First-principles data

| Crystal | Symmetry | System | Theory | Remark | Result |
|---|---|---|---|---|---|
| Li6ZnO4 | No. 63 | (110) facet, against: InP | r2SCAN | from the mean of two faces 0.7 eV apart | semilocal ionisation energy 4.42 eV; semilocal electron affinity 0.54 eV |
| Ba2YIn2O3 | No. 129 | - | r2SCAN | - | shear modulus 34 GPa; Young's modulus 84 GPa |